{"compound": "LaAcCuS4", "space_group": "P21/m", "method": "r2SCAN", "N(EF) [per eV per atom]": 0.093}
{"compound": "Ni4GeSi3", "space_group": "Pm, monoclinic", "method": "r2SCAN", "N(EF) [per eV per atom]": 0.26}
{"compound": "EuZrAs2", "space_group": "R-3m", "method": "r2SCAN", "N(EF) [per eV per atom]": 0.45}
{"compound": "Fe3Rh4Ir2", "space_group": "C2/m, monoclinic", "method": "r2SCAN", "N(EF) [per eV per atom]": 0.93}
{"compound": "CaFe2AsN", "space_group": "Cmcm", "method": "r2SCAN", "N(EF) [per eV per atom]": 0.064}
{"compound": "Ni2IrZn", "space_group": "Cmmm, orthorhombic", "method": "r2SCAN", "N(EF) [per eV per atom]": 0.77}
{"compound": "GeNbTe4", "space_group": "Cmc2_1, orthorhombic", "method": "r2SCAN+rVV10", "N(EF) [per eV per atom]": 0.51}
{"compound": "Hf4Ni2SbP", "space_group": "Pm, monoclinic", "method": "r2SCAN", "N(EF) [per eV per atom]": 0.61}
{"compound": "Rb2Pd2NpTe4", "space_group": "C2/m", "method": "r2SCAN+rVV10", "N(EF) [per eV per atom]": 0.46}
{"compound": "BaPdIn2Si", "space_group": "I4mm, tetragonal", "method": "r2SCAN", "N(EF) [per eV per atom]": 0.42}
{"compound": "YZrBi", "space_group": "P4/nmm, tetragonal", "method": "r2SCAN+rVV10", "N(EF) [per eV per atom]": 0.76}
{"compound": "WMo2", "space_group": "Cmcm, orthorhombic", "method": "r2SCAN", "N(EF) [per eV per atom]": 0.53}
{"compound": "Mg5Ir2Cu", "space_group": "Pbam, orthorhombic", "method": "r2SCAN", "N(EF) [per eV per atom]": 0.37}
{"compound": "Ag6IrCl12", "space_group": "R-3", "method": "r2SCAN+rVV10", "N(EF) [per eV per atom]": 0.49}
{"compound": "Ca4InN", "space_group": "Cmcm", "method": "r2SCAN+rVV10", "N(EF) [per eV per atom]": 0.35}
{"compound": "CaPtSn3", "space_group": "I4mm", "method": "r2SCAN", "N(EF) [per eV per atom]": 0.28}
{"compound": "TiAg4Zn5", "space_group": "P4/mmm", "method": "r2SCAN", "N(EF) [per eV per atom]": 0.30}
{"compound": "LaIr2Zn9", "space_group": "I4_1/amd, tetragonal", "method": "r2SCAN", "N(EF) [per eV per atom]": 0.41}
{"compound": "Tb16B4Br23", "space_group": "C2/m", "method": "r2SCAN+rVV10", "N(EF) [per eV per atom]": 0.12}
{"compound": "EuHg2", "space_group": "P6/mmm, hexagonal", "method": "r2SCAN", "N(EF) [per eV per atom]": 0.71}
{"compound": "NiRhSn4", "space_group": "I4/mcm, tetragonal", "method": "r2SCAN", "N(EF) [per eV per atom]": 0.37}
{"compound": "BaAu11Sn", "space_group": "C2/m, monoclinic", "method": "r2SCAN", "N(EF) [per eV per atom]": 0.25}
{"compound": "MnAu6Ge", "space_group": "I4/mmm", "method": "r2SCAN", "N(EF) [per eV per atom]": 0.30}
{"compound": "Mn5Si3", "space_group": "I4mm, tetragonal", "method": "r2SCAN", "N(EF) [per eV per atom]": 0.61}
{"compound": "Mn2NbGa", "space_group": "P4/mmm", "method": "r2SCAN", "N(EF) [per eV per atom]": 0.61}
{"compound": "CuInTiTe3", "space_group": "Cmcm, orthorhombic", "method": "r2SCAN+rVV10", "N(EF) [per eV per atom]": 0.16}
{"compound": "Yb7Ni4Sn13", "space_group": "P4/m, tetragonal", "method": "r2SCAN", "N(EF) [per eV per atom]": 0.71}
{"compound": "BaPd2F11", "space_group": "I4/mcm", "method": "r2SCAN", "N(EF) [per eV per atom]": 0.74}
{"compound": "Sc2ZrAs", "space_group": "Cmcm, orthorhombic", "method": "r2SCAN", "N(EF) [per eV per atom]": 0.99}
{"compound": "Zr8C4O", "space_group": "P-4m2, tetragonal", "method": "r2SCAN", "N(EF) [per eV per atom]": 0.42}
{"compound": "La5Pt2In4", "space_group": "Pbam", "method": "r2SCAN", "N(EF) [per eV per atom]": 0.64}
{"compound": "Pt5Zn6", "space_group": "Immm, orthorhombic", "method": "r2SCAN", "N(EF) [per eV per atom]": 0.22}